Calculated properties

| formula | space group | system | functional | distance from the Al atom to its nearest neighbour, Te (charge 0) [Å] | displacement of the Al atom from the lattice site (charge 0) [Å] |
|---|---|---|---|---|---|
| rhombohedral Sb2Te3 | R-3m, #166 | Al on the Sb site (AlSb) | DD-RSH-CAM | 2.79 | 0.20 |